DFT results

## NiMnV2O7 (C2, monoclinic)
r2SCAN+U results
gap slope with pressure: -48.0 meV/GPa
calculated gap slope with log volume: 5.39 eV
calculated least direct gap slope with log volume: 5.49 eV
log moment slope with log volume: 0.05
hydrostatic bulk modulus: 112 GPa

## SrLaZnRuO6 (Pc, monoclinic)
DFT-r2SCAN results
gap slope with pressure: -1.6 meV/GPa
calculated gap slope with log volume: 0.25 eV
calculated least direct gap slope with log volume: 0.22 eV
log moment slope with log volume: 0.13
hydrostatic bulk modulus: 155 GPa

## Ba6ZrO8 (Fm-3m, cubic)
DFT-r2SCAN results
gap slope with pressure: 21.6 meV/GPa
calculated gap slope with log volume: -1.73 eV
calculated least direct gap slope with log volume: -1.73 eV
hydrostatic bulk modulus: 79.9 GPa

## Cs3Ge2Br7 (I4/mmm, tetragonal)
r2SCAN+rVV10 results
gap slope with pressure: -146 meV/GPa
calculated gap slope with log volume: 3.21 eV
calculated least direct gap slope with log volume: 3.21 eV
hydrostatic bulk modulus: 22.0 GPa

## C6H14Cl2MnN2O4 (P2_1, monoclinic)
r2SCAN+rVV10 results
gap slope with pressure: -56.2 meV/GPa
calculated gap slope with log volume: 0.93 eV
calculated least direct gap slope with log volume: 0.94 eV
log moment slope with log volume: 0.01
hydrostatic bulk modulus: 16.5 GPa

## Sr3BiO3Cl3 (Pnma, orthorhombic)
DFT-r2SCAN results
gap slope with pressure: -97.6 meV/GPa
calculated gap slope with log volume: 3.03 eV
calculated least direct gap slope with log volume: 3.07 eV
hydrostatic bulk modulus: 31.0 GPa

## MgInMoO4 (Imma)
r2SCAN+U results
gap slope with pressure: 24.1 meV/GPa
calculated gap slope with log volume: -3.62 eV
calculated least direct gap slope with log volume: -3.83 eV
log moment slope with log volume: 0.29
hydrostatic bulk modulus: 150 GPa

## TiRhBi (F-43m, cubic)
DFT-r2SCAN results
gap slope with pressure: 5.6 meV/GPa
calculated gap slope with log volume: -0.77 eV
hydrostatic bulk modulus: 138 GPa

## CsAgFeF6 (Pnma, orthorhombic)
r2SCAN+U results
gap slope with pressure: 34.9 meV/GPa
calculated gap slope with log volume: -1.39 eV
calculated least direct gap slope with log volume: -1.30 eV
log moment slope with log volume: -0.09
hydrostatic bulk modulus: 39.7 GPa

## K2MgCl4 (I4/mmm, tetragonal)
r2SCAN+rVV10 results
gap slope with pressure: 163 meV/GPa
calculated gap slope with log volume: -4.44 eV
calculated least direct gap slope with log volume: -4.48 eV
hydrostatic bulk modulus: 27.3 GPa

## LiCl·H2O (Cmcm, orthorhombic)
DFT-r2SCAN results
gap slope with pressure: 132 meV/GPa
calculated gap slope with log volume: -3.93 eV
calculated least direct gap slope with log volume: -3.93 eV
hydrostatic bulk modulus: 29.8 GPa

## Tm(OH)2Cl (P2_1/m, monoclinic)
r2SCAN+rVV10 results
remark: 4f levels left out
gap slope with pressure: 0.5 meV/GPa
calculated gap slope with log volume: -0.03 eV
calculated least direct gap slope with log volume: -0.03 eV
hydrostatic bulk modulus: 60.6 GPa

## AgGeO(AsO4) (C2/c, monoclinic)
DFT-r2SCAN results
gap slope with pressure: 30.1 meV/GPa
calculated gap slope with log volume: -3.86 eV
hydrostatic bulk modulus: 128 GPa

## RbCuCl3 (C2/c)
DFT-r2SCAN results
gap slope with pressure: -135 meV/GPa
calculated gap slope with log volume: 2.06 eV
calculated least direct gap slope with log volume: 1.91 eV
log moment slope with log volume: 0.15
hydrostatic bulk modulus: 15.3 GPa

## NaBaIrH6 (F-43m)
DFT-r2SCAN results
gap slope with pressure: 18.1 meV/GPa
calculated gap slope with log volume: -0.66 eV
calculated least direct gap slope with log volume: -0.74 eV
hydrostatic bulk modulus: 36.5 GPa

## ZnAlON (Pmc21)
DFT-r2SCAN results
gap slope with pressure: 21.2 meV/GPa
calculated gap slope with log volume: -3.43 eV
calculated least direct gap slope with log volume: -3.43 eV
hydrostatic bulk modulus: 162 GPa

## Mg4HgS5 (R3m)
DFT-r2SCAN results
gap slope with pressure: 41.9 meV/GPa
calculated gap slope with log volume: -2.49 eV
calculated least direct gap slope with log volume: -2.49 eV
hydrostatic bulk modulus: 59.4 GPa

## SiAs (Cmc2_1, orthorhombic)
r2SCAN+rVV10 results
gap slope with pressure: -163 meV/GPa
calculated gap slope with log volume: 3.95 eV
calculated least direct gap slope with log volume: 2.69 eV
hydrostatic bulk modulus: 24.2 GPa

## half-Heusler NbIrGe
DFT-r2SCAN results
gap slope with pressure: -3.4 meV/GPa
calculated gap slope with log volume: 0.70 eV
calculated least direct gap slope with log volume: 0.37 eV
hydrostatic bulk modulus: 205 GPa

## C9H16B9CoP2 (P-1, triclinic)
r2SCAN+rVV10 results
gap slope with pressure: -113 meV/GPa
calculated gap slope with log volume: 1.25 eV
calculated least direct gap slope with log volume: 1.43 eV
hydrostatic bulk modulus: 11.1 GPa

## marcasite-type NiSe2 (Pnnm)
DFT-r2SCAN results
gap slope with pressure: -33.1 meV/GPa
calculated gap slope with log volume: 2.56 eV
calculated least direct gap slope with log volume: 1.42 eV
log moment slope with log volume: 0.85
hydrostatic bulk modulus: 77.5 GPa

## C22H16CoN14S2 (P-1, triclinic)
r2SCAN+rVV10 results
gap slope with pressure: -26.0 meV/GPa
calculated gap slope with log volume: 0.38 eV
calculated least direct gap slope with log volume: 0.37 eV
log moment slope with log volume: -0.01
hydrostatic bulk modulus: 14.7 GPa

## AgCuSc2O4 (P-6m2, hexagonal)
DFT-r2SCAN results
gap slope with pressure: 19.6 meV/GPa
calculated gap slope with log volume: -2.70 eV
calculated least direct gap slope with log volume: 0.06 eV
hydrostatic bulk modulus: 137 GPa

## Tl2Sn2S3 (C2/c, monoclinic)
r2SCAN+rVV10 results
gap slope with pressure: -115 meV/GPa
calculated gap slope with log volume: 2.73 eV
calculated least direct gap slope with log volume: 2.40 eV
hydrostatic bulk modulus: 23.7 GPa

## Ge2MoF8 (P-1, triclinic)
r2SCAN+U+rVV10 results
gap slope with pressure: -30.3 meV/GPa
calculated gap slope with log volume: 0.67 eV
calculated least direct gap slope with log volume: 1.17 eV
log moment slope with log volume: 0.03
hydrostatic bulk modulus: 22.1 GPa

## C22H20CuN4O6 (P-1, triclinic)
r2SCAN+rVV10 results
gap slope with pressure: -33.1 meV/GPa
calculated gap slope with log volume: 0.42 eV
calculated least direct gap slope with log volume: 0.06 eV
hydrostatic bulk modulus: 12.7 GPa

## AgTeS2O8 (C2/m)
r2SCAN+rVV10 results
gap slope with pressure: 18.1 meV/GPa
calculated gap slope with log volume: -0.53 eV
calculated least direct gap slope with log volume: -0.31 eV
log moment slope with log volume: 0.16
hydrostatic bulk modulus: 29.2 GPa

## Ca2AgBiS4 (Fmm2, orthorhombic)
DFT-r2SCAN results
gap slope with pressure: -83.2 meV/GPa
calculated gap slope with log volume: 4.43 eV
calculated least direct gap slope with log volume: 4.43 eV
hydrostatic bulk modulus: 53.2 GPa

## BaTaSbO6 (P-31c, trigonal)
DFT-r2SCAN results
gap slope with pressure: 20.1 meV/GPa
calculated gap slope with log volume: -1.68 eV
calculated least direct gap slope with log volume: -1.68 eV
hydrostatic bulk modulus: 83.6 GPa

## NH4Gd(C2O4)2·H2O (P2/c, monoclinic)
r2SCAN+rVV10 results
gap slope with pressure: -64.7 meV/GPa
calculated gap slope with log volume: 1.88 eV
calculated least direct gap slope with log volume: 1.89 eV
log moment slope with log volume: 0.00
hydrostatic bulk modulus: 29.1 GPa

## Dy3FeGaS7 (P6_3, hexagonal)
DFT-r2SCAN results
remark: 4f levels left out; 4f moments left out
gap slope with pressure: -17.4 meV/GPa
calculated gap slope with log volume: 1.18 eV
calculated least direct gap slope with log volume: 0.38 eV
log moment slope with log volume: 0.16
hydrostatic bulk modulus: 67.6 GPa

## HoBi2O4Cl (P4/mmm, tetragonal)
DFT-r2SCAN results
remark: 4f levels left out
gap slope with pressure: -19.9 meV/GPa
calculated gap slope with log volume: 1.41 eV
calculated least direct gap slope with log volume: 2.20 eV
hydrostatic bulk modulus: 70.7 GPa